DFT results

crystal; case; functional; remark; core-level Si 2p3/2 binding energy (from the vacuum level of the adsorbate-free surface, calibrated to one measured line) [eV]; core-level Si 2p3/2 binding-energy shift (relative to the substrate's own line) [eV]
Cl-covered Si(100)-p(2×1) with all dimers doubly occupied (one Cl per dimer Si); "surface Si atom (bonded to 3 Si, and to Si of the adsorbate; 1.9 Å below the adsorbate-free surface's top heavy atom) beside reacted SiF2 (turned into ClF2Si (with Cl from the slab, on Si)), adsorbate coverage of 0.85 per nm²"; HSE06 ΔSCF on r2SCAN+rVV10 geometries; "its lab check passed, but had no case like this; other products may be lower"; 105.20; 0.13